Calculated properties

Task: estimate the r2SCAN molecular dynamics result for the recoil ejection of SiBr from the surface of Br-modified Si(100) (1.7 Br atoms/nm² added to the clean p(2×2) buckled-dimer surface) (single 16.93 eV recoil event, entire SiBr fragment knocked perpendicularly away from the surface, initially held by 3 Si–Si bonds with its Si atom 2.08 Å lower than the highest atom, lateral cell area 1.18 nm², 0 K).
Answer: increase in potential energy at t = 9.5 fs 0.91 eV, increase in potential energy at t = 19.47 fs 2.67 eV, increase in potential energy at t = 29.74 fs 4.20 eV, increase in potential energy at t = 40.39 fs 5.18 eV, increase in potential energy at t = 53.41 fs 6.24 eV and increase in potential energy at t = 65.24 fs 7.19 eV